First-principles data

GeBi₂Te₄ (R3̄m) by optPBE-vdW → lowest q = 0 optical phonon frequency ν_opt (minus sign if imaginary) 20.12 cm-1
Ti2AgCu (P4mm) by EAM (force field) (remark: doubtful: it relaxed to a cell whose proportions differ from the given one's by over 8%) → compression modulus 97 GPa